| Crystal | Method | Remark | Result |
|---|---|---|---|
| ScAl$_3$(110) on LiAlGe(110) | r2SCAN+rVV10 with HSE06 band edges | this method failed a lab check: a barrier's change between two metals on one substrate | Schottky barrier height for electrons 0.247 eV; Schottky barrier height for holes 0.0777 eV |
| P63/mmc Mg(0001) on P63mc CdS(0001)A | r2SCAN+rVV10 with HSE06 band edges | this method failed a lab check: a barrier's change between two metals on one substrate | Schottky barrier height for electrons 0.160 eV; Schottky barrier height for holes 2.03 eV |
| CoAl(100) on BaO(100), fit 2 | r2SCAN+rVV10 with HSE06 band edges | this method failed a lab check: a barrier's change between two metals on one substrate | Schottky barrier height for electrons 0.443 eV; Schottky barrier height for holes 2.78 eV |
| P63/mmc Co(10-11) on Cmc21 Si2N2O(010) | r2SCAN+rVV10 with HSE06 band edges | this method failed a lab check: a barrier's change between two metals on one substrate | Schottky barrier height for electrons 4.05 eV; Schottky barrier height for holes 2.60 eV |
| Co$_2$FeAl(100) on YCuS$_2$(100), fit 2 | r2SCAN+rVV10 with HSE06 band edges | this method failed a lab check: a barrier's change between two metals on one substrate | Schottky barrier height for electrons 0.871 eV; Schottky barrier height for holes 1.78 eV |
| 4H-SiC covered by a-Sc$_{0.8}$Sn$_{0.2}$O$_{1.6}$ | r2SCAN with hybrid band edges | a learned potential made the glass; this method failed a lab check: barrier for electrons | electron barrier height 0.489 eV |
| TaSe$_3$(001) on hexagonal MoS$_2$(0001) | r2SCAN+rVV10 with HSE06 band edges | this method failed a lab check: a barrier's change between two metals on one substrate | Schottky barrier height for electrons 1.21 eV; Schottky barrier height for holes 0.239 eV |
| Mg(10$\bar{1}$0) on Ag$_2$BaSnS$_4$(010) | r2SCAN+rVV10 with HSE06 band edges | this method failed a lab check: a barrier's change between two metals on one substrate | Schottky barrier height for electrons 0.721 eV; Schottky barrier height for holes 0.600 eV |
| K(110) bonded to ZrO$_2$(101) (tetragonal zirconia structure) | r2SCAN+rVV10 with HSE06 band edges | - | Schottky barrier height for electrons 0.358 eV |
| Bi$_4$Se$_3$(0001) on CaCO$_3$(0001) | r2SCAN+rVV10 with HSE06 band edges | this method failed a lab check: a barrier's change between two metals on one substrate | Schottky barrier height for electrons 4.01 eV; Schottky barrier height for holes 3.13 eV |
| P4/mmm MnGa(110) on P6/mmm Li3N(10-10) | r2SCAN+rVV10 with HSE06 band edges | this method failed a lab check: a barrier's change between two metals on one substrate | Schottky barrier height for electrons 0.144 eV; Schottky barrier height for holes 1.86 eV |
| Sn(101) on BAs(110), fit 3 | r2SCAN+rVV10 with HSE06 band edges | this method failed a lab check: a barrier's change between two metals on one substrate | Schottky barrier height for electrons 1.56 eV; Schottky barrier height for holes 0.199 eV |
| Pm-3m HoHg(110) on F-43m YNiBi(110) | r2SCAN+rVV10 with HSE06 band edges | this method failed a lab check: a barrier's change between two metals on one substrate; 4f levels left out | Schottky barrier height for electrons 0.108 eV; Schottky barrier height for holes 0.111 eV |
| VIr$_3$(100) on ZnGa$_2$Se$_4$(100) | r2SCAN+rVV10 with HSE06 band edges | this method failed a lab check: a barrier's change between two metals on one substrate | Schottky barrier height for electrons 1.27 eV; Schottky barrier height for holes 1.16 eV |
| Fm-3m Pt(110) on Cc Cu2SnS3(010) | r2SCAN+rVV10 with HSE06 band edges | this method failed a lab check: a barrier's change between two metals on one substrate | Schottky barrier height for electrons -0.120 eV; Schottky barrier height for holes 0.722 eV |
| Ti$_5$Si$_4$(001) on Ba$_2$HfS$_4$(001) | r2SCAN+rVV10 with HSE06 band edges | this method failed a lab check: a barrier's change between two metals on one substrate | Schottky barrier height for electrons -0.301 eV; Schottky barrier height for holes 1.92 eV |